At the r2SCAN level, near-interface N_Si in the SiO2/Si(001) system (8.9 Å into the Si from interface 1, at a site bonded to 4 Si, Fermi level at the VBM of Si, against N2 molecules and Si) (remark: one site in one model; not checked against measurements) shows a formation energy, charge state +1 of 1.22 eV, a formation energy, charge state 0 of 1.35 eV and a formation energy, charge state -1 of 2.04 eV.

At the rev-vdW-DF2 level, HCOOH* → HCO* + OH* on Ir(211) precovered with 12.8 F atoms/nm² (1.09 nm² cell) (remark: not checked against measurements; the layer rearranges into a higher form than its reference, and a lower one may exist) shows a reaction energy at infinite separation of the adsorbed species of 0.99 eV.

At the r2SCAN+rVV10 level, an I atom (bonded to Zr of the surface; accepting an H bond from O) of reacted HI (split into I (on Zr) and H (on O)) on clean m-ZrO2(-111) (coverage 0.75 per nm²) (remark: other products may be lower) shows an I–Zr(surf) bond length of 3.00 Å, a H···A contact length of the accepted hydrogen bond (D = O) of 2.89 Å and a height h above the top non-H atom of the adsorbate-free slab of 1.4 Å.

At the PBEsol on HSE06 geometries level, Si on C's site (charge 0; 2.0 Å into the 4H-SiC from the interface; nearest its centre are Si at 0.0 Å, C at 2.0 Å and Si at 2.2 Å) in a stack of heterostructure of SiO2 on 4H-SiC with (11-20) substrate orientation (remark: atoms' shifts narrowly missed their lab check; one small model of the interface) shows a defect-induced C 1s BE shift without final-state effects (one atom 3.2 Å from the defect center, lower signed value of the 2 site types there) of 0.17 eV, a defect-induced C 1s core-level binding energy shift (initial-state approximation, single atom at 3.2 Å from the defect centre, higher-valued of 2 groups there) of 0.29 eV, a defect-induced Si 2p core-level binding-energy shift without final-state effects, for an individual atom 3.3 Å from the defect centre of 0.13 eV and a defect-induced C 1s core-level binding-energy shift without final-state effects, for an individual atom 3.4 Å from the defect centre of 0.09 eV.

According to HSE06 on r2SCAN geometries, an O atom (bonded to 2 In and 2 Zn at 1.97 to 2.48 Å) in amorphous phase of In-Ga-Zn-O with 1:1:4 cation stoichiometry (defect-free, quenched sample 6) (remark: such values missed their lab check; a learned potential made the glass) has a ¹⁷O quadrupole coupling constant (C_Q) of 1.90 MHz.

At the r2SCAN molecular dynamics level, the recoil ejection of HfF from the surface of OH-covered amorphous HfO2 (6.7 nm⁻²) whose OH was then replaced by F at 1.7 nm⁻² (kick along the outward normal to the group HfF as a whole, which has 5 Hf-O bonds to the surface and whose Hf lies 3.22 Å below the highest atom, 1.19 nm² cell at 0 K, one trajectory after a recoil of 17.91 eV, the departing fragment being the kicked atoms with any ligands that hung on them, less any that have broken away) (remark: may be off, as the trajectory didn't conserve energy well; a learned potential made the glass) shows a force opposing the fragment's departure at 133.3 fs of -0.56 eV/Å, a force opposing the fragment's departure at 164.43 fs of 1.73 eV/Å, a force opposing the fragment's departure at 198.84 fs of 0.33 eV/Å, a force opposing the fragment's departure at 236.04 fs of -0.23 eV/Å, a force opposing the fragment's departure at 272.04 fs of 1.11 eV/Å and a force opposing the fragment's departure at 305.04 fs of 0.92 eV/Å.

According to HSE06, N on O's site near the interface of amorphous HfO2 on amorphous InGa3Zn2O8 (5.5 Å into the amorphous HfO2 from interface 1, at a site bonded to 4 Hf) (remark: one site in one model) has an integrated spin density in charge state -1 of 0.00 μ_B, a nearest-neighbour distance of the N atom (N–Hf), q = -1 of 1.998 Å and an IAO partial charge on N (charge state -1) of -0.91 e.

At the r2SCAN+rVV10 level, the reaction O-H* + ZrCl4 → O-ZrCl3* + HCl (first ligand exchange) on α-Al2O3(0001) hydroxylated to 5.1 terminal OH/nm² and 5.1 bridging OH/nm² (1.37 nm² cell) (remark: not checked against measurements; includes a rearrangement of the surface; other bonds change too) shows a reactant E_ad (negative for exothermic adsorption) of -1.93 eV.

At the HSE06 level, a Si DB backed by three Si atoms near the Si(001)/HfSiO4 interface (0.6 Å into the Si from interface 1, the upper (001) face of Si against HfSiO4, total charge 0, reaction: Si-H → bare Si + H on a nearby anion) (remark: one path at one site in one model; this method missed its lab check) shows an activation energy of the forward reaction of 1.93 eV, a reverse activation energy of 0.10 eV and a ΔE = E_final − E_initial of 1.84 eV.

At the PBEsol ΔSCF on r2SCAN+rVV10 geometries level, a P atom (bonded to 3 Cl, and to 2 Si of the surface) of intact adsorbed PCl3 on clean NiSi(010) (Pnma setting, b the shortest axis) (coverage 0.89 per nm²) (remark: not checked against measurements; the thin slab distorts; the surface is metastable, as it has a lower form; at best metastable, as a reacted form is lower) shows a P 2p3/2 BE shift from P with 3 bonded Cl neighbors in PCl3 vapor (WF of the adsorbate-free surface added) of -4.05 eV.

At the RPBE//r2SCAN+rVV10 level, the etch step PF3(g) → F (on 1 Si) + PF2 (on 1 Si), with the surface's Si-Si and Si-Si parted, and Si-Si formed (PF3 breaking its P-F bond) on bare Si(111)-(2×2) with adatoms and rest atoms (1.54 nm² cell) (remark: not checked against measurements) shows a binding energy of the reactant on the surface before reaction (negative if bound) of 0.09 eV, an energy of reaction, separated reactants to product of -1.20 eV and a reaction energy of the same dissociation from separated reactants to the lowest-energy product found (bonding may differ from the equation) of -1.48 eV.

At the r2SCAN level, an O vacancy near the interface of orthorhombic HfO2(100) on amorphous Al2O3 (4.6 Å into the orthorhombic HfO2 from interface 2, at a site bonded to 3 Hf, Fermi level at the VBM of orthorhombic HfO2, against O2 molecules) (remark: one site in one model; not checked against measurements) shows a formation energy, charge state +2 of 0.72 eV, a formation energy, charge state +1 of 3.54 eV, a formation energy, charge state 0 of 6.90 eV, a formation energy, charge state -1 of 11.49 eV and a formation energy, charge state -2 of 15.85 eV.

At the r2SCAN+rVV10 on rescaled rev-vdW-DF2 geometries level, inward diffusion of Cl at the Cu(111) surface (2.0 Cl atoms/nm², from its most stable site on the surface to that 2.15 to 4.3 Å deep) (remark: not checked against measurements; a whole plane shifted sideways, so it may depend on the slab's size; the saddle leads to a state with a displaced host atom) shows an overall activation energy (no ZPE) of 5.42 eV.

According to r2SCAN, a complex of a carbon dopant on a sulfur site and a sulfur monovacancy in 2H-moly disulfide (2H polytype, at the measured lattice, charge 0, C3v symmetry, atom: the defect's C, with 3 Mo as neighbours) has a single-atom spring constant k_max along the stiffest direction with all other atoms clamped of 22.6 eV/Å², an on-site IFC (intermediate axis, other atoms fixed) of 22.3 eV/Å² and an on-site force constant along the softest direction (all other atoms fixed) of 10.1 eV/Å².

According to collision-limit rate theory on ωB97M-V//ωB97X-D3(BJ), the gas-phase ligand-exchange reaction HfH3(CH3O) + BH3 → HfH4 + BH2OCH3 (remark: not checked against measurements; no saddle was found, and the real rate may be far lower; the pair may be trapped as a complex) has a log10 of an upper limit on the reaction probability per collision at 100 °C in the high-pressure limit of -10.0, a log10 of an upper limit on the reaction probability per collision at 200 °C in the high-pressure limit of -7.9, a log10 of an upper limit on the reaction probability per collision at 300 °C in the high-pressure limit of -6.6 and a log10 of an upper limit on the reaction probability per collision at 400 °C in the high-pressure limit of -5.7.

According to DD-PBE0 on HSE06 geometries, a hafnium dopant on an aluminum site in aluminium nitride (charge -1, spin 1, about Cs symmetry, nucleus: Al with 4 N at 1.87 to 1.91 Å, 3.35 Å from the atom with the most spin) (remark: the ground state is unsure; the isotropic part lacks core polarization) has a ²⁷Al isotropic hyperfine coupling constant of 18.1 MHz and a ²⁷Al anisotropic hyperfine constant b (A∥ = a + 2b) of 0.93 MHz.

At the HSE06 on r2SCAN geometries level, an O atom (bonded to 3 In at 2.05 to 2.12 Å) in amorphous phase of In-Ga-Zn-O with 10:1:1 cation stoichiometry (defect-free, quenched sample 5) (remark: such values missed their lab check; a learned potential made the glass) shows a ¹⁷O quadrupole coupling constant (C_Q) of 4.56 MHz.

At the DD-PBE0 on HSE06 geometries level, Ga on Mg's site next to Ti on Mg's site in MgO in Fm-3m (charge -1, spin 1, about C2v symmetry, nucleus: Ga with 6 O at 2.18 to 2.43 Å, part of the defect, 2.74 Å from the atom with the most spin) (remark: the isotropic part lacks core polarization) shows an isotropic hf interaction constant a of ⁶⁹Ga of -346 MHz and an axial hyperfine coupling constant b of ⁶⁹Ga (with A∥ = a + 2b) of 2.68 MHz.

According to RPBE//rev-vdW-DF2, the surface reaction Al(N(CH3)2)Cl(ads) → AlCl(ads) + N(CH3)2(ads) on aluminum-terminated NiAl(100) has a forward barrier E_a,fwd, referenced to the adsorbed reactant of 0.78 eV.

According to r2SCAN with a full core hole, an O atom (neighbours Ga at 1.91 Å (which has 4 O), Zn at 1.96 Å (4 O), In at 2.24 Å (6 O), In at 2.33 Å (6 O); 2.3 Å from the defect) at an O vacancy (charge +2; the missing O was bonded to 1 In and 2 Ga; nearest metals In at 2.0 Å, Ga at 2.6 Å, Ga at 2.7 Å, Zn at 3.1 Å and Zn at 3.3 Å) in amorphous phase of In-Ga-Zn-O with 2:1:1 cation stoichiometry (remark: such values missed their lab check; a learned potential made the glass) has an O K-edge XANES onset shift (same atom, with defect minus without) of -0.70 eV and an O K-edge absorption centroid shift relative to the same atom without the defect of -0.15 eV.

According to HSE06 on r2SCAN geometries, a Ga atom (bonded to 4 O at 1.81 to 1.93 Å) in Ga-Zn-O in the amorphous phase (Ga:Zn at. ratio 1:1) (defect-free, quenched sample 3) (remark: such values missed their lab check; a learned potential made the glass) has a quadrupole interaction constant C_Q of the ⁷¹Ga nucleus of -14.3 MHz.

According to ωB97M-V/SMD//B3LYP-D4, the second transition state in the aqueous cleavage of the Si-O bond of SiF3-OSn(OH)3 (a cluster model of a silicate of Sn) by H3PO4 (3 further explicit waters, etchant at 1 mol/L, associative path; at this point: 2 H transfers) has a Wiberg index of the scissile Si–O bond to the leaving group of 0.64, a central Si atomic charge (IAO) of 2.00 e and an IAO-derived partial atomic charge on the O being displaced of -0.93 e.

At the r2SCAN molecular dynamics level, one impact of a neutral 50 eV Ar atom on clean TiN(100) surface (incident at 75° from the normal, on a line that passes 1.63 Å from N at the top and 1.45 Å from Ti 0.2 Å below the top, slab at 0 K, at the moment of the greatest force on the projectile) (remark: one trajectory, not a mean) shows a force F exerted on the projectile of 10.0 eV/Å, a projectile–N nearest-neighbor distance of 1.98 Å, a projectile depth d below the host's uppermost atom (d < 0 above it) of -1.86 Å and an E_k(projectile) of 45.38 eV.

At the HSE06 level, an O vacancy in amorphous In-Ga-Zn oxide (In:Ga:Zn = 3:2:1) (mean over 3 sites with 4 In around the O site) (remark: a learned potential made the glass; not checked against measurements) shows a lowest single-hop vacancy migration barrier, charge +2 of 0.42 eV.